We ran HSE06 on r2SCAN+rVV10 geometries on a freestanding Hf0.5Zr0.5O2 membrane with (001) faces and 6 cation layers, derived from the polar oIII polymorph (Pca2_1) (1×2 slab, polar along c, layer-by-layer Hf/Zr ordering, each 53 Å² cell carrying 3 added F⁻ on its positive face and 3 F in place of O on its negative face) (remark: not checked against measurements; it may have no barrier to the lower form; only metastable; the k-mesh can miss a band edge) and found that its electron affinity of the P+ face measured from the bulk E_C is 2.72 eV and its EA (bulk band edge, negative polar face) is 2.83 eV.